| compound | space group | case | method | remark | shortest Ga–As bond in the Ga dislocation core [angstrom] | d_max(Ga–As) at the Ga core [angstrom] | homonuclear Ga-Ga bond length, Ga core [angstrom] |
|---|---|---|---|---|---|---|---|
| GaAs | F-43m | 90° Shockley partial, Burgers vector 1/6⟨112⟩, line along ⟨110⟩, glide plane (111), core structure: glide set, with the single-period reconstruction, dipole array with cores 20 Å apart | DFT-r2SCAN | not checked against measurements; the cell has little or no gap, so it may not be converged | 2.41 | 2.55 | 2.54 |